Calculated properties

Crystal & Case & Method & Remark & Result \\
\hline
Si-H bond oxidation by aqueous peracetic acid (Si cluster model SiH$_2$(SiH$_3$)-H) & 3 further explicit waters, etchant at 1 mol/L, an alternative to the lowest path found, one-step oxidation & LC-ωPBE-D3(BJ)/SMD//B3LYP-D4 & this method missed its lab check & Gibbs energy of activation at 25 °C taken as the largest increase from the reactants or any preceding minimum 172.8 kJ mol⁻¹ \\
WOCl$_4$ on the bare ruthenium (0001) surface & coverage 0.99 per nm², reacted: split into WOCl3 (on Ru) and Cl (on Ru), 1 W-Cl bond opened & r2SCAN+rVV10 & - & E$_c$^nl contribution to E$_{ads}$ -0.93 eV \\